Simulation summary

Within DFT-r2SCAN, hcp Ag [#194] is found to have a lowest zone-centre optic mode frequency (negative when imaginary) of 68.93 cm⁻¹. Within PET-OMat-S (machine-learned potential), NiCu [Pm-3m] is found to have a volume per atom of 11.2 Å3/atom. Within DFT-PBEsol, Y2Sc5N7 [Immm] (+1.5% shear strain between [010] and [001]) is found to have a mean density of states in a window of roughly ±0.4 eV centred on EF of 0.042 states/eV per atom, a strain energy per atom of 1.243 meV atom⁻¹ and a τ of 2.194 GPa. Within PBEsol+U, PbBi2RuO6 [#25] is found to have a mean density of states in a window of roughly ±0.2 eV centred on EF of 0.240 states/eV per atom. ordered CsSn0.5Ge0.5Br1.5Cl1.5 [#47] ((001) in-plane biaxial strain of +3%) was studied in DFT-PBEsol (remark: doubtful: the gap is so narrow that the bands may be inverted), where its harmonic average of the effective mass of holes over crystal directions equals 0.053 m₀. AlNbC2 [#186] (same cell size and shape as GaNbC2) was studied in DFT-PBEsol, where its nearest-neighbor distance averaged over all atoms equals 2.031 Å and its mean distance d_avg of the 4 nearest atoms from the Al site equals 2.067 Å. CoNiCu2 [#156] was studied in PET-OMat-S (machine-learned potential), where its isotropic shear modulus μ (Hill approximation) equals 68.17 GPa, its aggregate Young's modulus Y (VRH) equals 180.0 GPa, its elastic stiffness c11 equals 277.1 GPa, its elastic stiffness c12 equals 133.0 GPa, its elastic stiffness c13 equals 95.32 GPa and its elastic stiffness c33 equals 303.3 GPa. β1-Cu3Al [Fm-3m] was studied in WC (remark: doubtful: it includes the strain energy of another functional's geometry), where its relative energy E_rel (reference: Pmmm structure) equals -29.02 meV atom⁻¹. Sr2HfTiO6 [I4/m] was studied in DFT-PBE, where its unit cell dimension a equals 5.670 Å, its lattice constant c equals 8.121 Å, its calculated density equals 6.329 g cm⁻³, its nearest-neighbor distance averaged over all atoms equals 2.123 Å, its d_min(Ti–first shell) equals 1.982 Å and its longest Ti bond length in the first coordination shell equals 1.984 Å. Within DFT-PBEsol, Rb4HCl3 [#123] is found to have an elastic stiffness c13 of 5.08 GPa, an elastic stiffness c33 of 36.89 GPa, an elastic stiffness c44 of 5.35 GPa, a VRH Poisson's ratio of 0.274, a polycrystalline longitudinal sound velocity of 3.120 km/s and a polycrystalline transverse sound velocity of 1.742 km/s. Ca2ZrTaO6 [#123] was studied in DFT-r2SCAN, where its ΔHf equals -3.24 eV/atom. Within GFN1-xTB (tight binding), AlB7N8 [#44] (external pressure of 4 GPa) (remark: doubtful: the gap is so narrow that the bands may be inverted) is found to have a harmonic average of the effective mass of holes over crystal directions of 1.506 m₀.